DFT results

* the gas-phase reaction LaCp2(SiH3) → LaCp2 + SiH3: PBE0-D3(BJ) La-Si distance to the leaving ligand in the reactant 3.037 Å, total Wiberg-Mayer bond order to the leaving ligand 0.80, relaxed force constant of the bond that breaks 71 N/m, Bader charge on the leaving ligand in the reactant -0.60 e, electronic dissociation energy to unrelaxed fragments 268 kJ/mol